Computed values

| Crystal | Symmetry | Case | Method | Remark | Result |
|---|---|---|---|---|---|
| the aqueous reaction NH3 + GeH2(SiH3)2 → GeH2(NH2)(SiH3) + SiH4 | - | undissociated molecules at 1 mol/L in pure water, no explicit solvent | PBE0-D3(BJ)/SMD//B3LYP-D4 | checked against only a few measurements | Gibbs energy of reaction at 25 °C 36.1 kJ/mol |
| Si(100)-2×1:H, with a single H on every dimer atom | - | reaction Si-H* + Ru(cymene)(chd) → Si-Ru(chd)(cymene·H)* (Ru(cymene)(chd) = (1,3-cyclohexadiene)(p-cymene)ruthenium), lateral cell area: 1.18 nm² | ωB97M-V//r2SCAN+rVV10 | not checked against measurements; the product is barely a minimum | reaction energy (from the separated reactants to the adsorbed products) 0.60 eV |
| scandium–lanthanum neutral-atom pair in isolation | - | pair energy minus the sum of the isolated-atom energies, lowest state found | scalar-relativistic LDA | not checked against measurements | interaction energy (2.2 Å apart) -2.559 eV; interaction energy (2.4 Å apart) -2.775 eV |
| gaseous ZnCl2(AsH3) | - | name: (arsine)dichlorozinc | CCSD(T)//ωB97X-D3(BJ) | not checked against measurements; DFT may falsely share the charge between the ion's pieces | adiabatic ionization energy (the cation is in loosely held pieces) 9.49 eV |
| aqueous [Ru(C2H3N3)2(H2O)4]³⁺ | - | octahedral, doublet, ligand bound by 2 ring N, protonated at ring N ×2; ligand, in any protonation state: 1,2,4-triazole | ωB97M-V/SMD//B3LYP-D4 with no outer waters | - | intrinsic atomic orbital charge on Ru 1.33 e; mean intrinsic atomic orbital charge per 1,2,4-triazole ligand 0.42 e; mean intrinsic atomic orbital charge per water ligand 0.21 e; intrinsic atomic orbital charge on the most positive H 0.453 e; spin population on Ru 0.92 |
| shorted FeCAP made of (001)-oriented Pca21 Hf0.5Zr0.5O2 and (0001)-oriented, nitrogen-terminated MoN electrodes | - | 8 cation planes thick, ordered alloy, NiAs-type MoN strained to fit the film, abrupt single-domain model, polarization counted from cubic fluorite, planes counted from the interface that the polarization points away from | r2SCAN+rVV10 | not checked against measurements; the electrode is strained by up to 8.1%; an electrode reconstructed | mean cation Bader charge in cation plane 7 2.66 e; mean cation Bader charge in cation plane 8 2.60 e |
| clean Mo(110) | - | ordered monolayer of the phosphonic acid C2H7O3P (R-PO(OH)2 → RPO3H* + ½ H2, R = ethyl), 1-molecule cell, 3.58 molecules/nm² | rev-vdW-DF2 | this kind of calculation missed its lab check | monolayer thickness (from the uncoated surface's top atom to the molecules', not counting H) 5.0 Å |
| bixbyite In2O3 | Ia-3 | Zr on In's site next to interstitial O, charge +1, C1 symmetry, local vibrational mode: the highest of 2, mainly a stretch of O-O | DFT (r2SCAN) | - | share of the mode's kinetic energy (on an O 1.47 Å from the defect's O) 0.51; share of the mode's kinetic energy (on the defect's O) 0.48; angle of the motion from a ⟨110⟩ direction (for the defect's O) 15 degrees |
| Co(0001) under 3% of biaxial tension | - | - | r2SCAN+rVV10 | - | work function 4.9 eV |
| dissociation of adsorbed PH into adsorbed H and P on Al-terminated θ-CuAl2(001) | - | - | harmonic transition-state theory on optB88-vdW//rev-vdW-DF2 | the same calculation in rev-vdW-DF2 missed its lab check on barriers | log10 of the forward rate constant in s⁻¹ (200 °C) 10.3; log10 of the forward rate constant in s⁻¹ (300 °C) 10.8; log10 of the forward rate constant in s⁻¹ (400 °C) 11.1; log10 of the backward rate constant in s⁻¹ (300 °C, per site at unit coverages) 6.8 |
| cyclo[C(CH(CH2)(CH3))CHCHC(CH3)CHCH] adsorbed on Ru(10-15) | - | - | r2SCAN+rVV10//rev-vdW-DF2 | the same calculation in rev-vdW-DF2 missed its lab check | formation energy (against CH4(g) and H2(g)) 6.77 eV |
| SiH(OH)2-SiH3 + CH3CO3H reaction (aqueous Si-Si oxidation, cluster model of Si) | - | multistep oxidation in 1 M etchant with 3 extra explicit solvent waters | LC-ωPBE-D3(BJ)/SMD//B3LYP-D4 | this method missed its lab check; in ωB97M-V/SMD it lies below a neighboring minimum, so is no barrier from that side | Gibbs energy of the first transition state relative to the separated reactants (Si-O forms and H transfer, 25 °C) 62.0 kJ/mol |
| aqueous reaction of water with the SiO2 model cluster SiF3-OSi(OH)3 that breaks the Si–O bond | - | associative route in pure H₂O, 3 explicit waters in addition to the reactants | LC-ωPBE-D3(BJ)/SMD//B3LYP-D4 | this method missed its lab check | Gibbs energy of the reactant complex relative to the separated reactants (25 °C) 11.5 kJ/mol; Gibbs energy of the first transition state relative to the separated reactants (Si-O forms, 25 °C) 22.5 kJ/mol; Gibbs energy of the first intermediate relative to the separated reactants (adduct, 25 °C) 6.6 kJ/mol; Gibbs energy of the second intermediate relative to the separated reactants (adduct, 25 °C) 4.2 kJ/mol; Gibbs energy of the third transition state relative to the separated reactants (H transfer, 25 °C) 26.6 kJ/mol; Gibbs energy of the third intermediate relative to the separated reactants (adduct, 25 °C) 27.0 kJ/mol |
| model structure 2 for Si3N4 capped with SiO2 | - | O atom (bonded to 2 Si at 1.67 to 1.68 Å with an angle of 114°; 2.5 Å from the defect's centre; 2.0 Å into the amorphous Si3N4 from the interface) at a Si dangling bond (backed by three N) (charge -1; 2.5 Å into the amorphous Si3N4 from the interface) in a stack | HSE06 ΔSCF | atoms' shifts narrowly missed their lab check; one small model of the interface; includes this model's interface dipole | core-level O 1s binding-energy shift (relative to the mean line inside the amorphous SiO2 without the defect) -2.01 eV |
| gaseous WF2Cl2 | - | name: dichlorodifluorotungsten | ωB97M-V//ωB97X-D3(BJ) | - | W 5d share of the extra electron's orbital in the relaxed anion 76 %; Cl 3p share of the extra electron's orbital in the relaxed anion 17 %; W 6s share of the extra electron's orbital in the relaxed anion 5 %; root-mean-square radius of the extra electron's orbital in the relaxed anion 1.6 Å |
| organosilicate glass (SiCOH) with one methyl group to each Si (modelled as Si22C22O33H66) | - | reaction Si-CH3 + H2O → Si-OH + CH4 of one molecule with one Si-CH3 bond, at one 1.84 Å bond picked as typical, with the attacked Si bonded to 3 O and 1 C, and the leaving C to 3 H and 1 Si at angles of 109°, 112° and 112° to the bond, in the product | r2SCAN+rVV10 | the glass is a bond-switching model | Bader charge of the attacked Si 3.26 e; Bader charge of the molecule's O -1.46 e |
| amorphous SiO2 with 4.1 OH per nm² | - | reaction O-H* + SiHCl3 → O-SiCl3* + H2 (first ligand exchange), 1.45 nm² cell | transition-state theory on RPBE//r2SCAN+rVV10 | r2SCAN+rVV10 missed its lab check on barriers; one patch of a glass that a learned potential made | log10 of the rate of crossing the barrier in s⁻¹ (from the gas at 1 Torr, per free site, 100 °C) -18.6; log10 of the rate of crossing the barrier in s⁻¹ (from the gas at 1 Torr, per free site, 200 °C) -14.6; log10 of the rate of crossing the barrier in s⁻¹ (from the gas at 1 Torr, per free site, 300 °C) -11.9; log10 of the rate of crossing the barrier in s⁻¹ (from the gas at 1 Torr, per free site, 400 °C) -10.0 |
| corundum (alumina) | - | phosphorus on the aluminum site, charge state +1, total spin 1/2, approximate point group C3 | hybrid DFT (HSE06) | this charge is never the stable one | net spin on all the Al atoms 0.02 electrons; net spin on all the O atoms 0.51 electrons; net spin on all the P atoms 0.47 electrons |
| polar orthorhombic (Pca21) ZrO2 with Ti on 6.25% of the cation sites | - | (001) film at -2% biaxial strain, one quasi-random Zr30Ti2O64 cell | HSE06 on r2SCAN+rVV10 geometries | not checked against measurements | calculated band gap (counting any defect levels) 4.7 eV |
| 3C-SiC | F-43m | La on C's site | r2SCAN with HSE06 band edges | less sure for a partly filled d or f shell; an unsure finite-size correction; this method missed its lab check | transition level above valence band (+4/+3) 0.46 eV; transition level below conduction band (+4/+3) 1.77 eV; transition level above valence band (+3/+2) 1.01 eV; transition level below conduction band (+3/+2) 1.21 eV |
| F-43m 3C-SiC with Te impurities filling 6.25% of the C sites (N_Te = 3.0×10²¹ cm⁻³) | - | neutral dopants arranged periodically, fixed undoped r2SCAN cell, without spin-orbit interaction | DFT (r2SCAN) | not checked against measurements | shift of the valence band edge on doping (aligned at the host's cores) 0.172 eV; spectral weight kept by the valence band edge 77 %; share of the valence band edge on Te 21 %; shift of the conduction band edge on doping (aligned at the host's cores) -0.395 eV; spectral weight kept by the conduction band edge 96 %; share of the conduction band edge on Te 7.3 % |
| gaseous AlClBr2 | - | name: dibromochloroaluminium | ωB97M-V without VV10//ωB97X-D3(BJ) | not checked against measurements | mean static electronic polarizability 11.8 Å³ |
| vanadium trialuminide (Al3V) | I4/mmm | complex of one Al atom on an V site and one V vacancy, Al3Ti-type structure | RPBE | the same calculation in r2SCAN missed its lab check on diffusion in compounds; uses lower magnetic states in which it wasn't relaxed | migration barrier (in the basal plane) 3.51 eV; activation energy of diffusion, formation plus migration (in the basal plane, stoichiometric crystal at 300 °C) 6.43 eV; migration barrier (along c) 4.24 eV; activation energy of diffusion, formation plus migration (along c, stoichiometric crystal at 300 °C) 7.17 eV; migration barrier counted from the lowest metastable state on its path (along c) 3.95 eV |
| hexagonal wurtzite AlN(0001) slab between the Nb-terminated (111) surfaces of two NbN electrodes shorted together | - | 8 cation layers thick, rock-salt NbN strained to match the film, abrupt interfaces, single domain | PBEsol on r2SCAN+rVV10 geometries | not checked against measurements; an electrode reconstructed | out-of-plane electric field in the film (negative if it opposes the polarization) -2.8 MV/cm |
| the gas-phase dissociative electron attachment e⁻ + MoCl4(OtBu) → MoCl4⁻ + OtBu | - | - | ωB97M-V//ωB97X-D3(BJ) | not checked against measurements | thermochemical threshold energy at 0 K -0.51 eV |
| the gas-phase dissociative electron attachment e⁻ + In(OiPr) → In + OiPr⁻ | - | - | r2SCAN-D4//ωB97X-D3(BJ) | not checked against measurements | thermochemical threshold energy at 0 K 1.70 eV |
| m-Hf0.5Zr0.5O2 (100) slab in vacuum (P21/c, 6 cation layers) | - | Hf planes alternating with Zr planes, H2O coverage: 1 per 27 Å² cell on each face | HSE06 on r2SCAN+rVV10 geometries | the same calculation in r2SCAN+rVV10 missed its lab check | surface energy (mean of both faces, relative to the crystal and free H2O at 0 K) 0.7 J/m²; energy change from the bare film (per H2O taken up, negative if favorable) -1.684 eV |
| Ni(CH2CHCH2)Cp adsorbed on Ni/Si-terminated NiSi(111) | - | - | RPBE//rev-vdW-DF2 | the same calculation in rev-vdW-DF2 missed its lab check | formation energy (against Ni(CH2CHCH2)Cp(g)) -0.57 eV; formation energy (against Ni(s), CH4(g) and H2(g)) 10.06 eV |
| amorphous Ta2O5 surface bearing 4.7 OH groups per nm² | - | reaction C2H5O* → C2H4 + O* + H* at a full inhibitor layer of ethanol (bound by EtOH + OH* → C2H5O* + H2O; 4.7 per nm²), lateral cell area: 1.27 nm² | rev-vdW-DF2//r2SCAN+rVV10 | r2SCAN+rVV10 missed its lab check on layers' densities and losses; one patch of a glass that a learned potential made; the slab has a lower form | activation barrier 1.97 eV; reaction energy (to the adsorbed products) 1.42 eV; reaction energy (to the separated products) 1.71 eV; desorption energy of the gaseous product 0.29 eV |
| near-interfacial oxygen vacancy in the Si4O5N2/Si(001) system | - | at a depth of 2.7 Å in amorphous Si4O5N2 from interface 2, 2-fold coordinated by Si | HISS | one site in one model; a lower state of another sort isn't counted; the same calculation in HSE06 missed its lab check | effective correlation energy U (charge +1) -0.08 eV |
| oxygen vacancy in low-density amorphous InGaZnO4 (5.24 g/cm³) | - | sample #5 (168 atoms), Fermi level at the CBM, relative to ½O2 | DFT (r2SCAN) | a learned potential made the glass; not checked against measurements | formation energy at the most stable site (charge 0) 2.78 eV |
| aqueous cleavage of the Si-O bond of Si(CH3)3-OSi(OH)3 (a cluster model of a silylated oxide or low-k film) by acid hydrolysis with H3O⁺ | - | reactants plus 3 explicit H2O, etchant conc. 1 M, direct non-adduct route | ωB97M-V/SMD//B3LYP-D4 | this method missed its lab check; probably too high, as the hydronium must stay beside the bond | Gibbs energy barrier at 25 °C (largest rise from the reactants or any minimum reached first) 93.3 kJ/mol; log10 of the Eyring rate per bond in s⁻¹ (25 °C, 1 mol/L of etchant) -3.6; log10 of the second-order Eyring rate constant per bond in L mol⁻¹ s⁻¹ (25 °C, dilute limit) -3.6 |